crystal & symmetry & functional & result \\
\hline
MoGa$_{2}$O$_{5}$ & P-1 & r2SCAN & cell volume per atom 11.3 A^3/atom \\
Sc3NbN4 & R-3m & r2SCAN & E$_{f}$ -2.03 eV per atom \\
Ti2CO2 & C2/m & r²SCAN+rVV10 & crystal density 4.63 g/cc; formation energy ΔE$_{cp}$ relative to the most competing phases 124 meV per atom; atomisation energy per atom 6.98 eV per atom; N(E$_{F}$) 0.31 per eV per atom \\
MnGaO3 & Pnma & r2SCAN & cell volume per atom 10.4 A^3/atom \\